Formula & Case & Method & Remark & net growth per cycle (GPC) of Ni at 400 °C [atoms/nm²] & net growth per cycle (GPC) of Si at 400 °C [atoms/nm²] \\
\hline
thermal atomic layer deposition of NiSi from Ni(PF3)4 followed by Si2H6 on the mixed Ni/Si-terminated NiSi(111) surface & doses: 10 Pa for 2 s then 100 Pa for 10 s, with 5 s purges & a mean-field microkinetic model on optB88-vdW//rev-vdW-DF2 (worse than guessing on published processes) & this model missed its lab check; no growth of NiSi; that may be false, as this functional puts deposition too far uphill & 0.00 & 0.0050 \\
thermal atomic layer deposition of NiSi2 from sequential pulses of allyl(cyclopentadienyl)nickel(II) and SiH3Cl on the Si-terminated NiSi2(111) surface & doses: 10 Pa for 2 s then 100 Pa for 10 s, with 5 s purges & a mean-field microkinetic model on optB88-vdW//rev-vdW-DF2 (worse than guessing on published processes) & this model missed its lab check; growth from the precursor alone may be false; the model has no sink for the precursor's carbon, so any that stays limits growth; some by-products' volatility is assumed; saturation is unsure, as dense layers rebuild the surface; self-limited growth & 7.5 & 15 \\
AB-type thermal ALD of Ni2Si (A = Ni(CO)4, B = Si3H8) on the Ni-terminated δ-Ni2Si(100) surface in the b < a < c cell setting & doses: 10 Pa for 2 s then 100 Pa for 10 s, with 5 s purges & a mean-field microkinetic model on r2SCAN+rVV10//rev-vdW-DF2 (worse than guessing on published processes) & this model missed its lab check; growth from the precursor alone may be false; the model has no sink for the precursor's carbon, so any that stays limits growth; saturation is unsure, as dense layers rebuild the surface; unlimited, CVD-like growth from an endless supply of gas, off the film's composition, with solid C favoured & 160000 & 310000 \\